HSE predicts that an O vacancy with 2 N in place of 2 O beside it near the interface of amorphous SiO2 on amorphous InGaZnO4 (model 2) (0.5 Å into the amorphous InGaZnO4 from interface 2) (remark: one site in one model; involves a charge at which two N have bonded as N2 or its anion; the defect moves or rebonds away from this site) has a maximum Hirshfeld spin moment on a single atom (N), charge state +3 of 0.45 Bohr magnetons.